Q: What does LAK + Boltzmann transport with a constant mean free path give for rhombohedral Be17Ti2 [R-3m] (r2SCAN structure) (remark: not checked against measurements)?
A: The transverse orbital magnetoresistance Δρ/ρ (averaged over three axes, with field times mean free path at 100 T nm) is 2.9 %, the transverse orbital magnetoresistance Δρ/ρ (averaged over three axes, with field times mean free path at 1000 T nm) is 58 %, the longitudinal orbital magnetoresistance Δρ/ρ (averaged over three axes, with field times mean free path at 100 T nm) is 1.5 % and the longitudinal orbital magnetoresistance Δρ/ρ (averaged over three axes, with field times mean free path at 1000 T nm) is 27 %.